Calculated properties

Compound & Space group & Case & Method & Remark & Apparent carrier density from the size of the mean Hall coefficient at 295 K [×10²² cm⁻³] & Hall mobility at 295 K per nm of mean free path [cm²/(V s)] \\
\hline
Li$_3$Pd & Fm$\bar{3}$m & r²SCAN geometry & PBEsol + Boltzmann transport with a constant mean free path & the same calculation in r2SCAN missed its lab check & 2.37 & 2.01 \\
YZnGa & P63/mmc & r2SCAN structure & r²SCAN + Boltzmann transport with a constant mean free path & this method missed its lab check; the bands' parts of the mean Hall coefficient nearly cancel, so unequal scattering could change even its sign & 16.6 & 0.187 \\
thallium monotelluride & I4/mcm & r²SCAN geometry & PBEsol + Boltzmann transport with a constant mean free path & the same calculation in r2SCAN missed its lab check; without dispersion, so weakly bound layers or chains may lie too far apart; so anisotropic that a polycrystal's value can lie far from the mean & 0.622 & 1.91 \\
LaNiSn & Pnma & r2SCAN structure, axes b < c < a & HSE06 + Boltzmann transport with a constant mean free path & the same calculation in r2SCAN missed its lab check & 1.77 & 1.54 \\
La$_3$TlC & Pm$\bar{3}$m & r²SCAN geometry & LAK + Boltzmann transport with a constant mean free path & the same calculation in r2SCAN missed its lab check & 0.841 & 1.78 \\
TaBe$_{12}$ & I4/mmm & r²SCAN geometry & LAK + Boltzmann transport with a constant mean free path & the same calculation in r2SCAN missed its lab check & 2.26 & 1.77 \\
Ti$_2$Cu & I4/mmm & r²SCAN geometry & PBEsol + Boltzmann transport with a constant mean free path & the same calculation in r2SCAN missed its lab check & 4.10 & 0.978 \\
Rh$_2$Ge & Pnma & r2SCAN-relaxed structure, b < a < c & r²SCAN + Boltzmann transport with a constant mean free path & this method missed its lab check; the bands' parts of the mean Hall coefficient nearly cancel, so unequal scattering could change even its sign & 5.13 & 0.837 \\
RhHg$_2$ & P4/mmm & r²SCAN geometry & PBEsol + Boltzmann transport with a constant mean free path & the same calculation in r2SCAN missed its lab check & 4.18 & 0.977 \\
PdTl2 & I4/mcm & r2SCAN structure & LAK + Boltzmann transport with a constant mean free path & the same calculation in r2SCAN missed its lab check; the mean Hall coefficient's sign depends on the scattering that is assumed & 3.89 & 1.05 \\
La$_3$RuI$_3$ & P2$_1$/m & r2SCAN-relaxed structure, b < a < c & r²SCAN + spin-orbit coupling + Boltzmann transport with a constant mean free path & the same calculation in r2SCAN missed its lab check; without dispersion, so weakly bound layers or chains may lie too far apart; its Fermi surface is small, so slight doping could change this greatly; it has a gap, or nearly one, in some functional, so may be no metal; so anisotropic that a polycrystal's value can lie far from the mean & 0.0155 & 17.8 \\
ScAu$_4$ & I4/m & r²SCAN geometry & PBEsol + Boltzmann transport with a constant mean free path & the same calculation in r2SCAN missed its lab check & 2.15 & 1.72 \\
Ni$_3$Te$_2$ & P2$_1$/m & r2SCAN-relaxed structure, b < a < c & PBEsol + Boltzmann transport with a constant mean free path & the same calculation in r2SCAN missed its lab check & 8.68 & 0.459 \\
AuBe5 & F-43m & r2SCAN structure & HSE06 + Boltzmann transport with a constant mean free path & the same calculation in r2SCAN missed its lab check & 4.35 & 1.07 \\
Sc$_3$Cu$_4$Ge$_4$ & Immm & r²SCAN geometry, a < b < c setting & HSE06 + Boltzmann transport with a constant mean free path & the same calculation in r2SCAN missed its lab check; so anisotropic that a polycrystal's value can lie far from the mean & 0.817 & 2.55 \\
anti-post-perovskite V$_3$PN & - & r2SCAN cell and atomic positions, with b > c > a & r²SCAN + Boltzmann transport with a constant mean free path & this method missed its lab check & 3.78 & 1.43 \\